rhombohedral Au₅BaIn (R3̄m, rhombohedral) by r2SCAN meta-GGA -> mean Ba Bader volume 23.7 Å^3, mean Au Bader volume 22.0 Å^3, mean In Bader volume 20.2 Å^3
orthorhombic O₅Sb₂ (Cmcm, orthorhombic) by r2SCAN meta-GGA -> E_form -1.33 eV per atom [observed: O5Sb2 (cubic): formation enthalpy = -234.4 kcal/mol, or -1.452 eV/atom (298 K)]
monoclinic Cl₅RhSr₅ (C2/m, monoclinic) by r2SCAN+rVV10 -> magnetization M 0.00 μ_B/atom
monoclinic Al₁₁PdSr (C2/m, monoclinic) by r2SCAN meta-GGA -> EFG Vzz (Sr) -1.11 ×10²¹ V/m², ηQ(Sr) 0.76, magnitude of the Sr quadrupole coupling constant 8.21 MHz, highest-frequency Sr NQR line 1.30 MHz
tetragonal Br₆GaSnY (P4₂nm, tetragonal) by r2SCAN+rVV10 -> EFG Vzz (Y) 1.74 ×10²¹ V/m², ηQ(Y) 0.22, EFG Vzz (Ga) 0.71 ×10²¹ V/m², ηQ(Ga) 0.97, magnitude of the Ga quadrupole coupling constant 2.93 MHz, highest-frequency Ga NQR line 1.68 MHz
Cs3TlMn2Cl8 (P-3m1) by r2SCAN+U+rVV10 -> electron effective mass for density of states calculations 7.5 m₀, effective density of states in the conduction band at 300 K 5.1e+20 cm⁻³, energy difference from the first conduction band to the next with the same spin 0.14 eV, mh 8.1 m₀, density-of-states mass md* for holes 7.7 m₀, 300 K effective density of valence-band states NV 5.4e+20 cm⁻³
tetragonal Br₂CsRb (P4/mmm, tetragonal) by r2SCAN+rVV10 -> electron effective mass for density of states calculations 0.39 m₀, effective density of states in the conduction band at 300 K 6e+18 cm⁻³, energy offset of the second conduction band from the first 0.74 eV, mh 2.2 m₀, density-of-states mass md* for holes 15 m₀, 300 K effective density of valence-band states NV 1.5e+21 cm⁻³
orthorhombic AgCaSi₃Sr (Fmmm, orthorhombic) by r2SCAN meta-GGA -> orbital-resolved DOS at EF for Sr 4d (eV⁻¹ per Sr atom) 0.22, orbital-resolved DOS at EF for Ca 3d (eV⁻¹ per Ca atom) 0.11, orbital-resolved DOS at EF for Ag 4d (eV⁻¹ per Ag atom) 0.011, orbital-resolved DOS at EF for Si 3p (eV⁻¹ per Si atom) 0.12
Dy2Mn3Cu9P7 (P-6) by r2SCAN meta-GGA -> color coordinate L* 76, CIELAB a* 0.00, b* coordinate in CIELAB colour space 3, chroma C* 3
AgZr2F11 (Ibam) by r2SCAN meta-GGA -> nearest-neighbour Ag–F distance 1.92 Å, nearest-neighbour Zr–F distance 1.92 Å
Fr3YF7 (Cm) by r2SCAN meta-GGA -> E_form -3.20 eV per atom
tetragonal LaPdSi₂Zn (I4̄m2, tetragonal) by r2SCAN meta-GGA -> 400–700 nm absorption cross section per volume of a sphere in water in the small-particle limit 13 μm²/μm³, 700–1350 nm absorption cross section per volume of a sphere in water in the small-particle limit 5.9 μm²/μm³
tetragonal Li₈N₂Se (I4₁md, tetragonal) by r2SCAN meta-GGA -> VB1–VB2 splitting 0.00 eV
tetragonal Au₃Cu₄Pt (I4/mmm, tetragonal) by r2SCAN meta-GGA -> 400–700 nm absorption cross section per volume of a sphere in water in the small-particle limit 23 μm²/μm³, 700–1350 nm absorption cross section per volume of a sphere in water in the small-particle limit 3.9 μm²/μm³
hexagonal Ge₆Mn₆Zn (P6/mmm, hexagonal) by r2SCAN meta-GGA -> bare intraband plasma frequency ħω_p 4.10 eV, minimum unscreened ħω_p over polarizations 3.36 eV, ħω of the lowest plasmon 18.03 eV, solar absorptivity of the opaque material 42 %, T_vis of a 10 nm film 18 %, hyperbolic spectral bandwidth Δ(ħω) 0.00 eV
tetragonal Cl₄LaLi (I4₁/a, tetragonal) by r2SCAN+SOC -> spin-splitting energy ΔE (VB) 0.00 meV, coefficient α of the SOC-induced valence-band spin splitting 0.00 eV Å, conduction-band spin splitting 0.00 meV, conduction-band spin-splitting coefficient α 0.00 eV Å